Computed values

CoFeP<sub>2</sub>Pd<sub>2</sub> (P-4m2) by AM05 => density of states N(E) averaged over approximately E<sub>F</sub> ± 0.4 eV 0.591 states/eV per atom
HfN<sub>5</sub>Nb<sub>4</sub>(100) slab (I4/m), film thickness 7.0 Å by HISS => computed band gap 0.00 eV
N<sub>2</sub>VZr (P3m1), Nb replacing Zr (Nb<sub>Zr</sub>) (site 1 of 3), 16.7% Nb substitution by r2SCAN => density of states N(E) averaged over approximately E<sub>F</sub> ± 0.4 eV 0.582 states/eV per atom
CTiZr(001) slab (C2/m), film thickness 10.8 Å by r2SCAN => density of states N(E) averaged over approximately E<sub>F</sub> ± 0.2 eV 0.816 states/eV per atom
ClEu<sub>2</sub>H<sub>3</sub> (P-3m1), neutral vacant H site (Va<sub>H</sub>) (12-fold site), calculated in a cell of 24 atoms by HSE06 => computed width of the largest electronic gap close to E<sub>F</sub> 0.672 eV, total magnetic moment per cell 57 Bohr magnetons, largest atomic spin magnetic moment 6.740 Bohr magnetons
AsMnOSc (P4/nmm), Cd replacing Sc (Cd<sub>Sc</sub>), 1 of 8 replaced by PBEsol => substitution energy E<sub>sub</sub> 4.91 eV
F<sub>6</sub>InMnV (P312) by PBEsol+U => largest atomic spin magnetic moment 4.671 Bohr magnetons
Ta2V2GaGe (C2/m) by PET-OMat-S (machine-learned potential) => G<sub>VRH</sub> 88.49 GPa, VRH Young's modulus 228.4 GPa, excess enthalpy over a mechanical mixture of Imma TaVGa and Imma TaVGe -8.896 meV per atom, Hill-averaged Poisson ratio 0.291, aggregate compressional wave velocity V<sub>P</sub> 5.238 km s⁻¹, transverse elastic wave velocity in the polycrystal 2.845 km s⁻¹
MnNiZn4Cd2 (P4/mmm) by PET-OMat-S (machine-learned potential) => mean atomic volume 15.4 Å^3/atom
In2Ga3As2Sb3 (Imm2), (100) surface, 8.6 Å film by r2SCAN => mean nearest-neighbour (NN) spacing 2.597 Å, z<sub>max</sub> − z<sub>min</sub> of the slab's atomic positions 7.369 Å, smallest interatomic separation 2.424 Å
AuCNb<sub>2</sub>(11-20) slab (R3m), film thickness 4.7 Å by HSE06 (remark: doubtful: it includes the strain energy of another functional's geometry) => surface energy γ 2.30 J/m^2
Pt<sub>5</sub>SSe<sub>5</sub>Te<sub>4</sub> (P3m1), O replacing Se (O<sub>Se</sub>) (site 4 of 5), 1 of 15 replaced by rVV10 => density of states N(E) averaged over approximately E<sub>F</sub> ± 0.4 eV 0.356 states/eV per atom
AlAsGa<sub>3</sub>NP<sub>2</sub> (Pm) by r2SCAN => average distance d<sub>avg</sub> from P to the 4 nearest atoms 2.336 Å, average distance d<sub>avg</sub> from N to the 4 nearest atoms 2.069 Å
Ti5Si3 (P63/mcm), Lu substituting for Ti (8-fold site), 1 in 20 by r2SCAN => substitution energy E<sub>sub</sub> 1.67 eV
Au<sub>3</sub>Ca<sub>2</sub>Zn<sub>6</sub> (P-62m) by r2SCAN (remark: doubtful) => density of states N(E) averaged over approximately E<sub>F</sub> ± 0.4 eV 0.360 states/eV per atom
Mo<sub>3</sub>S<sub>2</sub>Te<sub>6</sub>W (Imm2), neutral vacant Te site (Va<sub>Te</sub>) (next to 3 Mo), 24-atom supercell, referenced to the pure elements by r2SCAN (remark: doubtful: it includes the strain energy of another functional's geometry) => formation enthalpy 2.64 eV